Calculations on SrAu₂ [I4₁/amd, No. 141] with HSE06 yield a theoretical energy gap of 0.00 eV.
Calculations on PaSeBr [Pmmn] with HSE06 yield a theoretical energy gap of 0.15 eV.
Calculations on CdSnAsP [Cc, No. 9] with HSE06 yield a theoretical energy gap of 0.73 eV.
With HSE06, we obtain for KHgBe2F8 [C2/m] a theoretical energy gap of 1.12 eV.
With HSE06, we obtain for C₁₅H₁₆AlN₃O [P1̄, No. 2] a theoretical energy gap of 3.02 eV.
With HSE06, we obtain for Ba2SeCl2 [P-3m1] a theoretical energy gap of 4.28 eV.
With r²SCAN+rVV10, we obtain for Ba₇SrAu₃ [Cm, No. 8] a theoretical energy gap of 0.00 eV.
Calculations on NaPbSI [R3m, No. 160] with HSE06 yield a theoretical energy gap of 2.92 eV.
Calculations on Zn₂SiO₄ phase III with HSE06 yield a theoretical energy gap of 4.71 eV. Experimentally, Zn2SiO4 (willemite, R-3) has a band gap of 5.4 eV.
Calculations on Sr₂Ir₂O₇ [Imma, No. 74] with HSE06 yield a theoretical energy gap of 0.00 eV.
With HSE06, we obtain for Na₂MnNpS₄ [P2/m, No. 10] a theoretical energy gap of 2.02 eV.
With HSE06, we obtain for BiSnTaO₆ [P3̄1c, No. 163] a theoretical energy gap of 3.27 eV.